Computed values

bare Cu(111) versus AlN(0001), with NH$_2$ on three in four of the top Al atoms and NH$_3$ on the rest, initial uptake of tetraisopropoxohafnium with no inhibitor, precursor at 10 Pa; transition-state theory on optB88-vdW//r2SCAN+rVV10 (no better than guessing on published processes) (remark: r2SCAN+rVV10 missed its lab check on sticking probabilities; first steps on ideal surfaces, not a film's selectivity; the limits are for a further step that takes 1 s or no time; this approach missed its lab check on selectivity; uptake on AlN may be too low; uptake on Cu(111) may be too high); minimum log10 ratio of the uptake rate on Cu(111) to that on AlN at 150 °C: 0.0; minimum log10 ratio of the uptake rate on Cu(111) to that on AlN at 250 °C: 2.7; minimum log10 ratio of the uptake rate on Cu(111) to that on AlN at 350 °C: 2.6; upper bound for the uptake rate on Cu(111) relative to that on AlN, as log10, at 150 °C: 2.3; upper bound for the uptake rate on Cu(111) relative to that on AlN, as log10, at 250 °C: 3.7; upper bound for the uptake rate on Cu(111) relative to that on AlN, as log10, at 350 °C: 4.6